Simulation summary

| crystal | space group | case | theory | remark | result |
|---|---|---|---|---|---|
| AlGa₃P₄ | No. 215 | Y_{Ga} center, an ordered alloy | DD-RSH-CAM | - | shortest Y–P bond length, q = 0 2.63 angstrom; distance of the Y atom from the lattice site, charge 0 0.04 angstrom |
| AlAs | - | (Be_{Al} + Si_{Al}) complex, in its lowest form at each charge | HSE06 | not checked against measurements | lowest principal value of the force dipole tensor at defect charge q = 0 (positive when it dilates the crystal) -7.7 eV; P_2 (q = 0), elastic dipole tensor eigenvalue with P_1 ≤ P_2 ≤ P_3 (positive for expansion) -7.7 eV; largest eigenvalue of the defect force-dipole tensor at charge 0 (positive when the defect expands the lattice) -7.5 eV |